{"formula": "HfZr3Mo4Si4", "sg": "Pm", "xc": "SevenNet-l3i5 (machine-learned potential)", "V/N [Å3/atom]": 16.9}
{"formula": "NbRu3Ni2Al4 (010) surface", "sg": "Amm2, #38", "case": "film thickness 8.4 Å", "xc": "optB86b-vdW", "density of states N(E) averaged over approximately E_F ± 0.2 eV [states/eV per atom]": 0.544}
{"formula": "Co3Pt3Ni2 (010) surface", "sg": "Immm, #71", "case": "film thickness 9.3 Å", "xc": "PET-OMat-S (machine-learned potential)", "E_surf [J m-2]": 2.17}
{"formula": "Nb3Ru4In", "sg": "R-3m, #166", "case": "copper replacing ruthenium (next to 1 In, 7 Nb and 6 Ru), 1 out of 16", "xc": "HSE", "density of states N(E) averaged over approximately E_F ± 0.4 eV [states/eV per atom]": 0.355}
{"formula": "SrRhBi (010) surface", "sg": "P2_1/m, #11", "case": "film thickness 4.5 Å", "xc": "HSE", "calculated band gap E_g [eV]": 0.00}
{"formula": "LiCuRuBr6", "sg": "R3, #146", "xc": "rev-vdW-DF2", "V/N [Å3/atom]": 24.0}
{"formula": "Cu9SbAs2S12", "sg": "I-42m, #121", "xc": "r²SCAN", "unit-cell edge length a [Å]": 5.296, "c-axis length [Å]": 31.73}
{"formula": "NaMgCuF6", "sg": "P312", "xc": "r²SCAN", "calculated width of the largest electronic gap close to E_F [eV]": 5.231, "calculated occupied-unoccupied gap [eV]": 2.122}
{"formula": "ordered In0.5Ga0.5As0.5P0.5", "sg": "P1, #1", "xc": "GGA-PBEsol", "bulk modulus [GPa]": 62}
{"formula": "Zr3Fe (110) surface", "sg": "P4/mmm, #123", "case": "film thickness 6.8 Å", "xc": "GGA-PBEsol", "spin polarization near E_F [%]": -10.63}
{"formula": "ordered In0.5Ga0.5P", "sg": "R-3m, #166", "case": "neutral antisite indium on the phosphorus sublattice (next to 1 P), 32-atom supercell, referenced to the pure elements", "xc": "PET-OMat-S (machine-learned potential)", "E_form [eV]": 1.58}
{"formula": "Ba2AuO2I (11-20) surface", "sg": "R-3m, #166", "case": "film thickness 4.3 Å", "xc": "r²SCAN", "E_surf [J m-2]": 0.41}
{"formula": "Ca4Ga2Al", "sg": "R-3m", "case": "(10-11) surface, 4.4 Å film", "xc": "GGA-PBEsol", "E_surf [J m-2]": 0.77}
{"formula": "TiO2-II (110) surface", "sg": "Pbcn, #60", "case": "film thickness 3.5 Å", "xc": "HSE", "calculated minimum vertical band gap [eV]": 5.019, "experiment": "bulk TiO2 (anatase, I41/amd): smallest direct gap 3.5 eV"}
{"formula": "Ba2MgB2S6 (100) surface", "sg": "C2/m, #12", "case": "film thickness 5.0 Å", "xc": "PET-MAD-S 1.6 (machine-learned potential)", "E_surf [J m-2]": 0.53}
{"formula": "Mg3Y3LuCo2", "sg": "Pm", "xc": "r²SCAN", "V/N [Å3/atom]": 23.5}